Calculated properties

Within PBEsol, monoclinic ordered Cs0.75Na0.25O2 (C2/m, No. 12) is found to have an average of the 10 shortest interatomic distances from the Na site of 2.746 angstrom.